DFT results

crystal; space group; case; theory; remark; result
Ta₂V₂CrRh; Pm, monoclinic; -; DFT-r2SCAN; -; "density 11.72 g/cm³; mean distance to the nearest neighbour 2.628 Å; mean distance from V to its 8 nearest neighbours 2.653 Å; mean distance from Ta to its 8 nearest neighbours 2.701 Å"
Ni8ZnSi2; Immm; (001) surface, 5.3 Å film; DFT (LDA); doubtful: it includes the strain energy of another functional's geometry; surface energy 2.75 J/m²